Computed values

Within MS-PBEl, the (110) surface of MgNi2Ga in P4/mmm (4.1 Å film) is found to have a computed E_gap of 0.00 eV.
A (11-20) slab of trigonal Ba2NH (barium nitride hydride) in P-3m1, no. 164 (film thickness 3.9 Å) was studied in WC, where its computed E_gap equals 0.90 eV.
the (11-20) rhombohedral ordered Ba2Si0.5Ge0.5 surface in R-3m, no. 166 (film thickness 5.5 Å) was studied in HSE06, where its computed E_gap equals 0.43 eV.
Within rVV10, a sheet of Ac2SiBr2 in P-3m1 (2 layers) is found to have a computed E_gap of 0.43 eV.
Within PBEsol, the (110) tetragonal Sr2MgAg surface in P4/mmm, no. 123 (film thickness 5.5 Å) is found to have a computed E_gap of 0.00 eV.
Within PBEsol+DMFT, the (101) tetragonal FeSn4 surface in P4/mcc, no. 124 (film thickness 8.5 Å) is found to have a computed E_gap of 0.00 eV.
tetragonal ScHfTaO6 in P42nm, no. 102 was studied in HSEsol, where its computed E_gap equals 5.04 eV.
Within r²SCAN, the (101) tetragonal Ca3La4 surface in I4/mmm, no. 139 (film thickness 11.1 Å) is found to have a computed E_gap of 0.00 eV.